Computed values

The reaction Si-H* + SiMe3(NMe2) → Si-SiMe3* + HNMe2 (ligand exchange on a hydrogen-ended surface) on Si(110), with one H on each top Si atom (1.25 nm² simulation cell) was studied in rev-vdW-DF2//r2SCAN+rVV10 (remark: not checked against measurements), where its ΔE_ads before reaction (negative if bound) equals -0.43 eV, its reaction energy from separated reactants to separated products equals 0.31 eV, its ΔE_rxn from the separated reactants to the adsorbed products, prior to desorption equals 0.00 eV and its desorption energy of the gaseous product equals 0.32 eV. Within HSE06-D3(BJ)//r2SCAN+rVV10 with a CCSD(T) cluster correction, the etch step (*O)2Si(OH)2 + H2O(g) → (*O)Si(OH)3 + *OH (H2O breaking the Si-O back bond; once the site has reacted with 1 H2O) on amorphous SiO2 with 4.1 OH per nm² (at the Si that starts bonded to O at 1.62, O at 1.63, O at 1.63 and O at 1.64 Å, whose 1.63 Å bond breaks, 1.45 nm² cell) (remark: not checked against measurements; one patch of a glass that a learned potential made; one site of one small amorphous model; the surface is metastable, as it has a lower form) is found to have an energy of adsorption before reaction (negative = favourable) of -0.72 eV and a reaction energy from separated reactants to product of -0.38 eV.